Simulation summary

Compound & Space group & System & Method & Result \\
\hline
ZrNbNiP & P2₁/m, #11 & (010) surface plane, 8.9 Å thick & TM & mean density of states in a window of roughly ±0.2 eV centred on EF 0.980 states/eV per atom \\
Ru₂PtCuAl₂ & P4/mmm, #123 & - & DFT (PBEsol) & mean density of states in a window of roughly ±0.2 eV centred on EF 0.924 states/eV per atom; G_Hill 79.92 GPa; Hill-averaged Young's modulus 213.9 GPa; elastic constant C11 262.1 GPa; elastic constant C12 212.0 GPa; elastic constant C13 177.9 GPa \\
Heusler ScPd₂Ga & - & (110) surface plane, 6.7 Å thick & r2SCAN meta-GGA & mean density of states in a window of roughly ±0.2 eV centred on EF 0.621 states/eV per atom \\
tetragonal YC2 & I4/mmm & (001) surface, 9.2 Å film & r²SCAN+rVV10 & mean density of states in a window of roughly ±0.2 eV centred on EF 0.358 states/eV per atom \\
Nb₂Ru₆B & Fm-3m, #225 & (111) surface plane, 9.1 Å thick & DFT (PBEsol) & mean density of states in a window of roughly ±0.2 eV centred on EF 1.093 states/eV per atom \\
C54 TiGe₂ & - & (001) surface plane, 10.9 Å thick & DFT (PBEsol) & mean density of states in a window of roughly ±0.2 eV centred on EF 0.730 states/eV per atom \\
Ti6Al2C & Fm-3m & - & rev-vdW-DF2 & mean density of states in a window of roughly ±0.2 eV centred on EF 1.284 states/eV per atom; degree of spin polarisation around EF -26.75 %; largest on-site spin moment 0.211 μ_B \\
β-USi₂ & - & (11-20) surface plane, 10.0 Å thick & DFT-LDA & mean density of states in a window of roughly ±0.2 eV centred on EF 2.157 states/eV per atom; degree of spin polarisation around EF 51.80 %; largest on-site spin moment 1.582 μ_B \\